Calculated properties

crystal & space group & case & functional & result \\
\hline
HfTaFe4 & F-43m & neutral Ta vacancy, 24-atom cell & r2SCAN & DOS within ~0.4 eV of E_F 0.615 states/eV per atom; spin polarization P close to the Fermi level -4.57 %; largest single-site spin moment (m_max) 2.471 μB \\
BaIrZr & P4/nmm & neutral Ir on the Zr site, supercell size: 24 atoms & HSE06 & DOS within ~0.4 eV of E_F 0.688 states/eV per atom \\
AuSb & R-3m & - & PBEsol & DOS within ~0.4 eV of E_F 0.439 states/eV per atom \\
RuRhCo & P3m1 & Pd substituting for Rh, 1 in 9 & PBEsol & DOS within ~0.4 eV of E_F 1.282 states/eV per atom; spin polarization P close to the Fermi level -8.49 %; largest single-site spin moment (m_max) 1.484 μB \\
TiWRu3Co3 & P-4m2 & Zr substituting for Ti, 1 in 4 & OFR2 & DOS within ~0.4 eV of E_F 1.103 states/eV per atom \\
CrHf2In & P4/mmm & Sn atom occupying an In lattice site, substituted fraction x = 1/8 & HSE06 & DOS within ~0.4 eV of E_F 0.397 states/eV per atom \\
Zr3Ta4C7 & P1 & - & HSE06 & DOS within ~0.4 eV of E_F 0.221 states/eV per atom \\
NbPd2 & Immm & W atom occupying a Nb lattice site, 11.1% W doping & OFR2 & DOS within ~0.4 eV of E_F 0.624 states/eV per atom \\